{"formula": "β-ZrF4(100)", "case": "ligand transfer F* + Ga(NMe2)3 → NMe2* + GaF(NMe2)2, which hands NMe2 to a top Zr atom (originally bonded to 6 F), 1.54 nm² cell", "xc": "r2SCAN+rVV10", "remark": "not checked against measurements", "energy of the most strongly bound state found relative to the separated reactants [eV]": -2.56, "energy of the separated products relative to the most strongly bound state found [eV]": 2.45}
{"formula": "fluorinated α-Al₂O₃(0001) with 10.2 F/nm²", "case": "ligand transfer F* + Zn(CH3)2 → CH3* + ZnF(CH3), which hands CH3 to a top Al atom (originally bonded to 2 O and 2 F), A = 1.37 nm² per surface cell", "xc": "r2SCAN+rVV10", "remark": "not checked against measurements; the starting site has a lower form", "energy of the most strongly bound state found relative to the separated reactants [eV]": -1.33, "energy of the separated products relative to the most strongly bound state found [eV]": 1.89}
{"formula": "α-AlF3(01-12) with one added AlF3 unit", "case": "ligand transfer F* + SiHCl(CH3)2 → Cl* + SiHF(CH3)2, which hands Cl to the added Al atom (originally bonded to 5 F), 1.92 nm² cell", "xc": "rev-vdW-DF2//r2SCAN+rVV10", "remark": "not checked against measurements", "energy of the most strongly bound state found relative to the separated reactants [eV]": -1.44, "energy of the separated products relative to the most strongly bound state found [eV]": 1.40}
{"formula": "GaF₃(011̄2) with a single extra GaF₃ formula unit", "case": "ligand transfer F* + SiCl2(CH3)2 → Cl* + SiFCl(CH3)2, which hands Cl to the added Ga atom (originally bonded to 6 F), A = 2.01 nm² per surface cell", "xc": "RPBE//r2SCAN+rVV10", "remark": "not checked against measurements", "energy of the most strongly bound state found relative to the separated reactants [eV]": -0.90}
{"formula": "a-HfO₂ surface, F surface density 6.7 nm⁻²", "case": "ligand transfer F* + HI → I* + HF, which hands I to a top Hf atom (originally bonded to 5 F and 1 O), A = 1.19 nm² per surface cell", "xc": "r2SCAN+rVV10", "remark": "not checked against measurements; one patch of a glass that a learned potential made; the surface is metastable, as it has a lower form", "energy of the most strongly bound state found relative to the separated reactants [eV]": -0.74, "energy of the separated products relative to the most strongly bound state found [eV]": 1.03}
{"formula": "LaF3(0001)", "case": "ligand transfer F* + HBr → Br* + HF, which hands Br to a top La atom (originally bonded to 9 F), 1.33 nm² cell", "xc": "ωB97M-V//r2SCAN+rVV10", "remark": "not checked against measurements", "energy of the most strongly bound state found relative to the separated reactants [eV]": -1.09, "energy of the separated products relative to the most strongly bound state found [eV]": 0.80}
{"formula": "fluorinated monoclinic ZrO2(-111), with 18.0 F per nm²", "case": "ligand transfer F* + AlCl3 → Cl* + AlFCl2, which hands Cl to a top Zr atom (originally bonded to 5 F and 3 O), 1.33 nm² cell", "xc": "r2SCAN+rVV10", "remark": "not checked against measurements; the starting site has a lower form; the surface is metastable, as it has a lower form", "energy of the most strongly bound state found relative to the separated reactants [eV]": -1.77, "energy of the separated products relative to the most strongly bound state found [eV]": 1.94}